Calculated properties

- FE Hf0.5Zr0.5O2(111) (Pca2_1) between (111)-oriented platinum plates with no voltage across them, 6 cation planes thick, ordered alloy, fcc Pt strained to fit the film, abrupt single-domain model, polarization counted from cubic fluorite, with 1/2 H added for each outermost cation at its top interface, polarized toward the top interface: r²SCAN+rVV10 (remark: not checked against measurements) average out-of-plane polar off-centering of cations relative to anions in the bulk 0.17 Å